Calculated properties

formula	theory	valence-band edge of Y₃TaO₇ above that of PbS [eV]
Y₃TaO₇(110) (C222₁)/PbS(111) (Fm3̄m) heterostructure	r2SCAN+rVV10 with HSE06 band edges	-2.92